Simulation summary

Task: estimate the HSE06 result for Nb substituting for Ti in geikielite (MgTiO3) in R-3 (25% Nb).
Answer: calculated largest gap near EF 4.207 eV, calculated energy gap between occupied and unoccupied states 0.386 eV, total spin magnetic moment of the cell 1 μ_B and largest single-site spin moment (m_max) 0.488 μ_B
In the lab, undoped MgTiO3 (R-3) shows a band gap of 3.7 eV (298 K).

Q: What does PBE give for a neutral sulfur-on-zinc antisite defect (S(Zn)) (site 5 of 5) in SZn in Cm, no. 8 (supercell size: 30 atoms)?
A: The calculated largest gap near EF is 1.114 eV and the calculated energy gap between occupied and unoccupied states is 1.114 eV.
Measurements on undoped SZn (sphalerite, F-43m) find a band gap of 3.6 eV.